Calculated properties

Q: What does PBEsol give for Li2RaGeTe2Se2 (Fmm2)?
A: The mean electron mass is 0.35 m_e.

Q: What does r2SCAN+D3(BJ) give for an atomically thin sheet of Sb$_2$STe$_2$ (Pm, monoclinic) (2 ML)?
A: The mean electron mass is 0.15 m_e.

Q: What does r2SCAN+D3(BJ) give for CuSO$_4$ (P2$_1$/m, monoclinic) (remark: not the ground state)?
A: The mean electron mass is 3.83 m_e.

Task: estimate the PBEsol result for PdMgO$_3$ (R$\bar{3}$, rhombohedral).
Answer: mean electron mass 1.99 m_e

Task: estimate the HISS result for Ga$_6$P$_5$As (P31m, trigonal).
Answer: mean electron mass 0.19 m_e

Q: What does HSE12 give for K$_2$CsCl$_3$ (Immm, orthorhombic)?
A: The mean electron mass is 0.44 m_e.

Q: What does HISS give for an atomically thin sheet of ZrSSe (P2/m, monoclinic) (1-layer slab)?
A: The mean electron mass is 0.40 m_e.

Q: What does PBEsol give for Sc4Ga2AlBN8 (P1)?
A: The mean electron mass is 1.03 m_e.